Simulation summary

Task: estimate the r²SCAN result for orthorhombic AgTaO3 (remark: has imaginary modes; without LO-TO splitting).
Answer: maximum zone-center phonon frequency (no LO-TO splitting) 930 cm⁻¹

Task: estimate the r²SCAN result for beta-MoNi4 (temperature: 600 K).
Answer: 100 × F_cubic/F_harmonic at classical thermal displacements 21, percentage of the inverse lifetime of heat-carrying phonons due to four-phonon collisions 20 and tunnelling contribution as a percentage of thermal conductivity 4

Task: estimate the r²SCAN result for rhombohedral BaSr2(PO4)2 in R-3m, No. 166 (temperature: 300 K).
Answer: lattice thermal conductivity along the a axis within a single 100 nm grain 1.5 W/(m·K), lattice thermal conductivity along the b axis within a single 100 nm grain 1.5 W/(m·K) and lattice thermal conductivity κL of an individual 100 nm crystallite along the c axis 1.6 W/(m·K)

Task: estimate the r²SCAN+U+rVV10 result for triclinic MnC4H4O4·4H2O in P-1, No. 2.
Answer: specific heat cv at 298 K 1.14 J g⁻¹ K⁻¹

Task: estimate the r²SCAN result for tetragonal La2Cu2O2TeSe in P4mm, No. 99 (remark: signs depend on the cell's orientation).
Answer: purely electronic Pockels coefficient r51 -0.21 pm/V, purely electronic Pockels coefficient r33 0.29 pm/V and purely electronic Pockels coefficient r13 -0.18 pm/V

Task: estimate the r²SCAN+rVV10 result for trigonal Nb3SeI3Br4 in P3m1, No. 156 (temperature: 600 K).
Answer: lattice thermal conductivity along the a axis within a single 100 nm grain 1.5 W/(m·K), lattice thermal conductivity along the b axis within a single 100 nm grain 1.5 W/(m·K) and lattice thermal conductivity κL of an individual 100 nm crystallite along the c axis 0.33 W/(m·K)

Q: What does HSE06 + spin-orbit coupling give for holes in the valence band of orthorhombic RbF·H2O in Pnma, No. 62 (remark: The holes are so heavy that they may hop rather than move in bands, which the calculation assumes)?
A: The 600 K Seebeck coefficient when doped to 1e+18 carriers per cubic centimeter is 855 uV/K, the 600 K Seebeck coefficient when doped to 1e+19 carriers per cubic centimeter is 656 uV/K, the 600 K Seebeck coefficient when doped to 1e+20 carriers per cubic centimeter is 458 uV/K and the 600 K Seebeck coefficient when doped to 1e+21 carriers per cubic centimeter is 259 uV/K.

Task: estimate the r²SCAN result for post-perovskite NaZnF3 in Cmcm.
Answer: lattice vibrational free energy at 50 K 45 meV per atom, lattice vibrational free energy at 100 K 43 meV per atom, lattice vibrational free energy at 200 K 30 meV per atom, lattice vibrational free energy at 298 K 8 meV per atom, lattice vibrational free energy at 600 K -99 meV per atom and lattice vibrational free energy at 1000 K -300 meV per atom

Task: estimate the HSE06 + spin-orbit coupling result for holes in BiIrS in P213.
Answer: maximum power factor per unit relaxation time (PF/τ) at 300 K 15 ×10¹⁰ W/(m K² s), maximum power factor per unit relaxation time (PF/τ) at 600 K 38 ×10¹⁰ W/(m K² s) and maximum power factor per unit relaxation time (PF/τ) at 900 K 55 ×10¹⁰ W/(m K² s)

Q: What does r²SCAN+U give for cubic Be3Mn4Ge3O12S in P-43n, No. 218 (temperature: 600 K)?
A: The κph is 4.7 W/(m·K), the isotopically pure lattice thermal conductivity is 4.8 W/(m·K), the lattice thermal conductivity at a crystallite size of 100 nm is 2.9 W/(m·K), the lattice contribution to the thermal diffusivity is 1.7 mm²/s, the heat capacity at constant volume (Cv) is 2.82 MJ/(m³ K) and the specific-heat-weighted anharmonic phonon linewidth in percent of frequency is 2.6.

Task: estimate the r²SCAN+U result for Rb2Co(H2P2O7)2·2H2O in P-1.
Answer: specific heat cv at 298 K 0.692 J g⁻¹ K⁻¹

Task: estimate the r²SCAN result for tetragonal CuCdF4 in I4/mcm, No. 140 (temperature: 300 K).
Answer: 50% thermal conductivity accumulation frequency 51 cm⁻¹ and 90% thermal conductivity accumulation frequency 212 cm⁻¹

Q: What does r²SCAN+rVV10 give for cubic Ag3NbSe4 in P-43m, No. 215 (temperature: 600 K)?
A: The 100 × F_cubic/F_harmonic at classical thermal displacements is 29, the percentage of the inverse lifetime of heat-carrying phonons due to four-phonon collisions is 48 and the tunnelling contribution as a percentage of thermal conductivity is 14.

Q: What does r²SCAN give for hexagonal La5InAl5 in P-6m2, No. 187?
A: The a-axis resistivity at 300 K is 140 μΩ cm and the resistivity parallel to c at 300 K is 150 μΩ cm.

Task: estimate the HSE06 result for monoclinic Ca5N2S2 in C2/m, No. 12.
Answer: high-frequency dielectric constant 4.74, refractive index 2.18, Δn 0.020, electronic zero-frequency reflectivity R(0) 0.137 and electronic part of the polarisability (αel) 24.6 Å³ per formula unit

Q: What does r²SCAN give for InPO4 in Pnma?
A: The highest LO frequency of the IR-active modes is 1193 cm⁻¹.